ZrMo₂O₈ (C2/m, No. 12), positive charge carriers (holes) / PBEsol on HSE06 bands (remark: The mobility isn't shown to be converged with the carriers' mesh of wavevectors; At their thermal speed the carriers would travel less than 0.5 nm between collisions, so transport in bands, which the calculation assumes, doesn't hold) / drift mobility μ_d at T = 300 K: 3.7 cm² V⁻¹ s⁻¹ / weighted mobility μ_w at 300 K: 29 cm² V⁻¹ s⁻¹ / carrier diffusion coefficient at 300 K: 0.096 cm²/s / transport relaxation time τ at 300 K: 5.8 fs / conductivity effective mass at 300 K: 2.8 m0 / total density-of-states effective mass at 300 K: 4.0 m0